Computed values

Q: What does HSE06 give for a neutral vacancy on the tantalum sublattice (next to 8 Ir and 4 Ta) in Ta3Ir5 (Cmmm) (32-atom cell, Ir-rich) (remark: doubtful: it includes the strain energy of another functional's geometry)?
A: The E_f is 0.99 eV.

Q: What does GGA-PBEsol give for a neutral Cu interstitial in CsNbP2O8 (C2/m) (36-atom cell)?
A: The calculated HOMO-LUMO gap is 0.000 eV.

Task: estimate the r2SCAN-L result for Ca2IrRh3 (R-3m).
Answer: D(E) averaged from about 0.4 eV below to about 0.4 eV above E_F 1.017 states/eV per atom

Q: What does SOGGA give for a chlorine dopant on a sulfur site (next to 1 Ag and 3 Ni) in Ni6AgS8 (R-3) (1 in 16)?
A: The D(E) averaged from about 0.4 eV below to about 0.4 eV above E_F is 0.619 states/eV per atom.

Task: estimate the HISS result for a selenium dopant on a tellurium site in a sheet of Li2TeI6 (1 in 7).
Answer: valence band maximum below the vacuum level 7.10 eV

Q: What does rVV10 give for a two-dimensional structure of In6TeS2Se3 (Cm) (1 layer)?
A: The electron band mass is 0.19 m_0.

Task: estimate the OFR2 result for a neutral Ti interstitial in BaTiAs2O8 (P-3) (36-atom cell, from the pure elements) (remark: doubtful: it includes the strain energy of another functional's geometry).
Answer: E_f -3.44 eV

Q: What does r²SCAN give for TiIr3O8 (R-3)?
A: The D(E) averaged from about 0.4 eV below to about 0.4 eV above E_F is 0.451 states/eV per atom.

Q: What does PET-OMAD-S (machine-learned potential) give for a neutral vacancy on the silicon sublattice (site 4 of 4) in Ti4RuNi3Si4 (Pm) (24-atom cell, from the pure elements)?
A: The E_f is 3.78 eV.

Q: What does r2SCAN0 give for a neutral vacancy on the iodine sublattice (next to 2 Ag) in BaAgI3 (C2/m) (30-atom cell)?
A: The calculated maximum bandgap in the neighbourhood of the Fermi energy is 2.945 eV, the calculated HOMO-LUMO gap is 1.074 eV and the maximum atom-resolved spin moment is 0.120 μ_B.

Task: estimate the r2SCAN-L result for Pd substituting for Ta (site 1 of 2) in 4Hb-TaS2 (P63/mmc) (1 in 12).
Answer: D(E) averaged from about 0.4 eV below to about 0.4 eV above E_F 0.518 states/eV per atom

Task: estimate the PET-MAD-S 1.6 (machine-learned potential) result for a neutral vacancy on the aluminum sublattice (next to 6 Al and 8 Ru) in Ru3IrCu2Al6 (P4/mmm) (48-atom cell, from the pure elements).
Answer: E_f 4.74 eV

Task: estimate the rev-vdW-DF2 result for a two-dimensional structure of ordered Hf0.6Zr0.4SSe (Cm) (1 layer).
Answer: E_f -1.46 eV per atom

Task: estimate the HSE06 result for ordered Cs0.5Rb0.5AuO (Immm).
Answer: Debye characteristic temperature from elastic data 137.9 K

Q: What does r²SCAN give for a lithium dopant on a magnesium site in Mg2Rh5CoB2 (P4/mbm) (1 in 8)?
A: The D(E) averaged from about 0.4 eV below to about 0.4 eV above E_F is 0.410 states/eV per atom, the spin polarization near the Fermi level is -22.62 %, the net spin magnetic moment per cell is 12.8 μ_B and the maximum atom-resolved spin moment is 2.337 μ_B.

Task: estimate the PBEsol+SOC result for ScMnGe (I4/mmm).
Answer: D(E) averaged from about 0.2 eV below to about 0.2 eV above E_F 0.897 states/eV per atom, maximum atom-resolved spin moment 1.880 μ_B and largest magnitude of the atomic orbital moment μ_L 0.015 μ_B

Q: What does GGA-PBEsol give for CoCuSnBi (P3m1)?
A: The E_f is 0.04 eV per atom.

Task: estimate the GW (G0W0@PBEsol) result for PbClBr (Pnma).
Answer: calculated E_gap 4.33 eV

Task: estimate the LDA+U result for a manganese dopant on a rhodium site in Sr3YRhO6 (R-3c) (1 in 4).
Answer: net spin magnetic moment per cell 4 μ_B and maximum atom-resolved spin moment 3.755 μ_B

Q: What does GGA-PBEsol give for a neutral vacancy on the lead sublattice (next to 5 Se and 1 Te) in Pb5CdSe3Te3 (P1) (24-atom cell, from the pure elements)?
A: The E_f is 1.98 eV.

Task: estimate the GGA-PBEsol result for SrLaIr4Ge4 (P4/mmm).
Answer: D(E) averaged from about 0.4 eV below to about 0.4 eV above E_F 0.379 states/eV per atom

Q: What does HSE06 give for a neutral germanium-on-scandium antisite defect in ScGe3 (Cmcm) (32-atom cell, Ge-rich) (remark: doubtful: it includes the strain energy of another functional's geometry)?
A: The E_f is 2.58 eV.

Task: estimate the r²SCAN result for a neutral In vacancy (site 2 of 2) in Mg5In4Ga (P4/mmm) (40-atom cell).
Answer: mean outward NN displacement Δr around the defect -0.032 Å and largest displacement of a host atom 0.070 Å

Task: estimate the r2SCAN+D4 result for an indium dopant on an arsenic site in cadmium diarsenide (I4_122) (1 in 16).
Answer: net spin magnetic moment per cell 0.000 μ_B and maximum atom-resolved spin moment 0.000 μ_B

Task: estimate the r²SCAN result for Sc substituting for Y in SrY2Sn9 (P4/mmm) (1 in 4).
Answer: D(E) averaged from about 0.4 eV below to about 0.4 eV above E_F 0.450 states/eV per atom

Q: What does AM05 give for the (11-20) surface of ordered Mg0.2Cd0.2Zn0.6Te (R3m) (4.4 Å film)?
A: The conduction band minimum below the vacuum level is 2.81 eV.

Task: estimate the r²SCAN result for the (10-10) surface of Sc3RuAl3Sn2 (P-62m) (18.0 Å film).
Answer: surface formation energy 1.19 J/m2

Q: What does SevenNet-l3i5 (machine-learned potential) give for a lead dopant on a thallium site in KTlI2 (R-3m) (1 in 7)?
A: The ΔE_sub is 0.50 eV.

Q: What does r²SCAN give for a (10-10)-oriented slab of Y3PTe2 (about 11 Å thick (on the ordered crystal's own axes))?
A: The D(E) averaged from about 0.2 eV below to about 0.2 eV above E_F is 0.492 states/eV per atom.

Task: estimate the LDA result for LaNiSb2 (P4/nmm).
Answer: D(E) averaged from about 0.4 eV below to about 0.4 eV above E_F 0.624 states/eV per atom

Q: What does r²SCAN give for the (110) surface of L10 PtHg (8.4 Å film)?
A: The surface formation energy is 0.96 J/m2.

Q: What does r2SCAN+rVV10 give for La8Ge3AsTe4 (R-3m)?
A: The D(E) averaged from about 0.4 eV below to about 0.4 eV above E_F is 0.237 states/eV per atom.